According to HSE, the (021) surface of GaP2O6F (space group C2/c) (ending in O over PO2F, from the bulk band edges) has an E_vac − E_CBM of 3.81 eV.

At the r²SCAN+U level, the Ba2CoUO6(110) surface (space group #225) (terminated by half a plane of O, with Ba2CoUO2 beneath) shows an atom-projected moment m of the Co atoms closest to the surface of 2.44 μ_B.